Computed values

r2SCAN predicts that CrCoIr₂ [P4/mmm] (remark: doubtful: the cell and its end members may not have kept one structure) has an energy of mixing from CrIr3 and CrCo3 in the Pm-3m structure of -69.70 meV/atom.